Calculated properties

At the TM level, a (0001)-oriented surface of MgMn₂F₆ in R3̄ (20.3 Å thick film) shows a net magnetic moment of 1.11 μB/atom.
According to r2SCAN+rVV10, P substituting for S (next to 3 Cr and 1 Mg) in Mg2InCr3S8 in R-3m (1 in 16) (remark: not the ground state) has a net spin moment of the cell of 17 μB and a largest spin moment on one atom of 2.895 μB.
At the HSE level, a neutral Sn vacancy (next to 2 Ge and 2 Sn) in Sn2Ge5 in P-1 (28-atom cell) shows a density of states within about 0.4 eV of the Fermi level of 0.195 states/eV per atom.
According to optB88-vdW, the (11-20) surface of LaTaSi3 in P63/mmc (9.3 Å film) (remark: doubtful: it includes the strain energy of another functional's geometry) has a surface energy of 1.75 J/m2.
According to LDA, a (1 0 0)-oriented surface of Ag₂TeI₄ in I4/m (12.0 Å thick film) has a computed band gap of 0.77 eV.
According to r2SCAN+rVV10, a (1 1 0)-oriented surface of MgZrNi₂Bi₂ in I4̄2d (10.9 Å thick film) (remark: doubtful: the gap is so narrow that the bands may be crossed or inverted) has a computed band gap of 0.02 eV.
At the r²SCAN level, a neutral vacancy on the S sublattice (V_S) in Sr₃SSe₂ in P3̄m1 (24-site supercell, all Δμ = 0 relative to the elemental phases) shows a formation energy of 5.38 eV.
According to r²SCAN, a sheet of VPt2SSe5 in Cm (1 layer) (remark: doubtful: it includes the strain energy of another functional's geometry) has a formation energy of -0.54 eV/atom.